Calculated properties

When Al2Ga2Zn4CaLi in C222, #21 is calculated with LDA (remark: doubtful: the cell and its end members may not have kept one structure), the energy of mixing ΔE_mix (reference states: CaZn2GaAl and LiZn2GaAl, both in space group I-4m2) is 7.091 meV/atom.